Computed values

Hf2ZrTiS2Se6 (Cm); PET-OMat-S (machine-learned potential) (remark: doubtful: it includes the strain energy of another functional's geometry); energy of formation -1.33 eV/atom
ordered In0.4Al0.6P (No. 44); PBE+D3 (remark: doubtful: it includes the strain energy of another functional's geometry); energy of formation -0.47 eV/atom
Al5P4As (R3m); revPBE+D3 (remark: doubtful: it includes the strain energy of another functional's geometry); energy of formation -0.62 eV/atom
TaGeSi (Cm); DFT (LDA) (remark: doubtful: it includes the strain energy of another functional's geometry); energy of formation -0.36 eV/atom
ordered Mg0.875Zn0.125S0.75Se0.125Te0.125 (No. 8); SevenNet-l3i5+D3(BJ) (machine-learned potential); energy of formation -1.28 eV/atom
BiSbSeTe2 (No. 8); DFT-PBE; energy of formation -0.22 eV/atom
beryllium yttrium arsenide (Be3Y2As4) (No. 187); DFT-PBE; energy of formation -0.53 eV/atom
Au-Ag-Sn compound Au2AgSn3 (No. 187); MACE-MPA-0 (machine-learned potential); energy of formation -0.12 eV/atom
BiSbSTe2 (R3m); PET-OMAD-S+D3(BJ) (machine-learned potential); energy of formation -0.28 eV/atom
ZnSiAsBi (No. 160); vdW-DF-C09 (remark: doubtful: it includes the strain energy of another functional's geometry); energy of formation 0.13 eV/atom
Tl3VSeS3 (R3m); DFT (LDA) (remark: doubtful: it includes the strain energy of another functional's geometry); energy of formation -0.58 eV/atom
RbAuIBr2 (P-1); MS2 (remark: doubtful: it includes the strain energy of another functional's geometry); energy of formation -0.90 eV/atom